{"compound": "NaNb₃O₃", "space_group": "Pm3̄m, No. 221", "system": "(310)-oriented surface", "method": "r2SCAN", "surface formation energy [J/m2]": 1.13}
{"compound": "RbBeAs", "space_group": "P6₃/mmc, No. 194", "system": "(112̄0)-oriented surface", "method": "r²SCAN+rVV10", "surface formation energy [J/m2]": 0.55}
{"compound": "MnP-type WP", "space_group": "Pnma", "system": "(011) surface", "method": "PBE", "surface formation energy [J/m2]": 1.59}
{"compound": "SrPdP", "space_group": "P21/c", "system": "(120) surface", "method": "r2SCAN", "surface formation energy [J/m2]": 0.79}
{"compound": "Au₃ScO₆", "space_group": "P3̄m1, No. 164", "system": "(0001)-oriented surface", "method": "r²SCAN+rVV10", "surface formation energy [J/m2]": 0.27}
{"compound": "OsIr", "space_group": "Pmma, No. 51", "system": "(011)-oriented surface", "method": "r2SCAN", "surface formation energy [J/m2]": 3.12}
{"compound": "Ca₂GaON", "space_group": "P4/nmm, No. 129", "system": "(110)-oriented surface", "method": "r2SCAN", "surface formation energy [J/m2]": 0.64}
{"compound": "BaAuGa₃", "space_group": "I4mm, No. 107", "system": "(103)-oriented surface", "method": "r2SCAN", "surface formation energy [J/m2]": 0.76}
{"compound": "copper(I) perrhenate (CuReO₄)", "space_group": "I4̄, No. 82", "system": "(211)-oriented surface", "method": "r²SCAN+rVV10", "remark": "perhaps lowered by a distortion", "surface formation energy [J/m2]": 0.54}
{"compound": "RbLu₄In₅", "space_group": "P4/mmm, No. 123", "system": "(001)-oriented surface, another cut", "method": "PBE", "surface formation energy [J/m2]": 0.39}
{"compound": "Ba₂NiP", "space_group": "Cmcm, No. 63", "system": "(001)-oriented surface, no spin", "method": "r2SCAN", "surface formation energy [J/m2]": 0.33}
{"compound": "CsRu₂Sb₂", "space_group": "I4/mmm, No. 139", "system": "(001)-oriented surface", "method": "r²SCAN+rVV10", "surface formation energy [J/m2]": 0.43}